Computed values

formula  space group  method  calculated band gap [eV]
Ag2RbSbS4  P3221, trigonal  HSE06  1.73